formula & space group & case & theory & remark & result \\
\hline
amorphous In-Ga oxide (In:Ga = 1:2) & - & In atom (bonded to 5 O; 2.67 Å from the defect) at an O vacancy holding one H (charge -1; as H on metal; the missing O was bonded to 2 In and 2 Ga; nearest metals Ga at 1.9 Å, Ga at 2.4 Å, In at 2.5 Å, In at 2.6 Å and In at 2.7 Å) & DFT-r2SCAN & not checked against measurements; a learned potential made the glass; metals trap two of the electrons, and in HSE06 such forms are almost never as stable as charge +1; without the cell's charged background, about 0.2 eV higher per unit of positive charge; with the core hole its sign may differ & initial-state In 1s core-level shift (CLS) from the mean In binding energy in the defect-free film 0.09 eV; In 1s binding energy shift in the initial-state approximation, relative to the same atom without the defect 0.12 eV \\
gaseous Nb(OH)4 & - & name: tetrahydroxoniobium & ωB97M-V//ωB97X-D3(BJ) & - & energy of the relaxed cation relative to the cation at the neutral geometry -1.17 eV \\
CuAl$_{2}$ & I4/mcm, #140 & interstitial S atom (S$_\text{i}$), p(S$_{2}$) = 1 bar, compound formation neglected & RPBE on rescaled r2SCAN geometries & not checked against measurements & common logarithm of the equilibrium S-to-host atom ratio in solid solution at 100 °C -5.2; common logarithm of the equilibrium S-to-host atom ratio in solid solution at 400 °C -5.3; common logarithm of the equilibrium S-to-host atom ratio in solid solution at 800 °C -5.3 \\
amorphous Al$_{2}$O$_{3}$ bearing 7.2 OH per nm², with adsorbed C$_{2}$H$_{6}$ & - & associative (non-dissociative) adsorption at 0.90 nm⁻² & r2SCAN+rVV10 & one small patch, and a learned potential made the glass; the surface is metastable, as it has a lower form & q$_{ads}$ (Bader, net) 0.00 e; adsorbate-induced shift of the vacuum level -0.03 eV \\
α-cristobalite SiO2(101) with 4.9 single silanols per nm² & - & band of the torsion of OH bonded to Si (mixed with the Si-O stretch of OH bonded to Hf and Si; one mode per cell) at the reacting site before the step Hf-O-H* + SiH3(NiPr2) → Hf-O-SiH3* + HNiPr2 (earlier: HfCl4 binds at O-H and loses Cl as HCl, then H2O replaces the grafted group's Cl with OH, releasing HCl (three times)), 1.6 nm² cell & r2SCAN+rVV10 & such values missed their lab check in r2SCAN+rVV10 & harmonic frequency 839 cm-1 \\
Cu$_{2}$O(100) surface bearing 5.6 bridging OH groups per nm², representing the native oxide of copper & - & reaction BuPO3H2 → O2P(OH)Bu* + H* (by O-H scission; BuPO3H2 = butylphosphonic acid), 10 Pa gas pressure, 1.43 nm² cell & transition-state theory on rev-vdW-DF2//r2SCAN+rVV10 & this method missed its lab check on sticking probabilities; a lower path may exist; with estimated vibrations & log10 of the forward rate constant from the adsorbed state (s⁻¹) at 250 °C 8.0 \\
one tin adatom on free-standing graphene bearing a Stone-Wales defect & - & - & HSE06+rVV10 on r2SCAN+rVV10 geometries & not checked against measurements & through-plane migration barrier across the sheet from the landing site 6.53 eV \\
elementary step cyclo[C(C(CH$_{3}$)$_{2}$)CHCHC(CH$_{3}$)(O)CHCH]* + O* -> cyclo[C(C(CH$_{2}$)(CH$_{3}$))CHCHC(CH$_{3}$)(O)CHCH]* + OH* on the Ru(10-11) surface & - & - & optB88-vdW//rev-vdW-DF2 & the same calculation in rev-vdW-DF2 missed its lab check & ΔE‡ from the separately adsorbed reactants 1.29 eV \\
hydroxylated monoclinic ZrO2(-111), with 4.5 bridging OH per nm² & - & surface O atom (bonded to H and Zr, and to Hf of the adsorbate; 0.8 Å above the adsorbate-free surface's top heavy atom) beside reacted Hf(NEtMe)4 (turned into C12H33HfN4 (with H from the slab, on O and Zr)), coverage 0.75 per nm² & HSE06 ΔSCF on r2SCAN+rVV10 geometries & its lab check passed, but had no case like this; other products may be lower & O 1s core-electron binding energy (CEBE) from the adsorbate-free substrate's vacuum level on a scale anchored to one measured line 536.11 eV; ΔBE(O 1s) vs. the substrate peak 1.48 eV \\
the intermediate in the aqueous cleavage of the Ga-P bond of Ga(OH)2(H2O)-PH2 (a cluster model of GaP) by acid hydrolysis with H3O⁺ & - & 1 further explicit water, etchant at 1 mol/L, hydrolysis; at this point: with the bond whole and no new group other than water on the metal & B3LYP-D4/C-PCM & - & Ga–P distance to the leaving group 2.409 angstrom \\
c-Si & - & Sn-C pair (Sn$_\text{Si}$–C$_\text{i}$), lowest-energy configuration for each charge state & DD-r2SCAN & - & lowest principal elastic dipole moment at charge 0 (positive sign: defect expands the lattice) 0.6 eV; median of the three elastic dipole tensor eigenvalues for the defect with charge 0 (positive when the crystal tends to expand) 11.7 eV; largest eigenvalue of the defect force-dipole tensor at charge 0 (positive when the defect expands the lattice) 23.4 eV \\
gaseous MnO3Cl & - & name: chlorotrioxomanganese & ωB97M-V//ωB97X-D3(BJ) & not checked against measurements; unsure, as CCSD(T) disagrees; the double hybrid and the other functionals disagree; spin-contaminated & first vertical ionization energy 12.12 eV; adiabatic ionization energy (rearranged cation) 10.45 eV \\
electron-impact cracking of P(OH)$_{3}$ gas to P(OH)$_{2}$⁺ + OH + 2e⁻ & - & - & r2SCAN-D4//ωB97X-D3(BJ) & not checked against measurements & minimum energy thermochemically required for the reaction at 0 K 11.57 eV \\
wurtzite-type ZnO & - & (0001) growth plane, +3% biaxial strain & DFT-r2SCAN & not checked against measurements & thickness-mode electromechanical coupling coefficient kt² 17.5 % \\
amorphous form of InGaZnO$_{4}$ & - & O atom (bonded to 3 In; 2.67 Å from the defect) at an O vacancy holding one H (charge -1; as H on metal; the missing O was bonded to 3 In and 1 Ga; nearest metals In at 2.1 Å, In at 2.3 Å, Ga at 2.4 Å, In at 2.6 Å and Ga at 3.7 Å) & HSE06 on r2SCAN geometries & such values missed their lab check; a learned potential made the glass; metals trap two of the electrons, and in HSE06 such forms are almost never as stable as charge +1 & ¹⁷O NMR quadrupolar coupling parameter C_Q 6.35 MHz \\
interstitial H near the interface of SiO2 on 4H-SiC(1-100) & - & 1.8 Å into the amorphous SiO2 from interface 1, bonded to 1 O at charge +1, bonded to 1 O at charge -1 & TASK & one site in one model; the H stays a proton, with its electrons on the stack's own atoms; the same calculation in HSE06 missed its lab check & effective Hubbard correlation energy U of the defect at charge 0 0.48 eV \\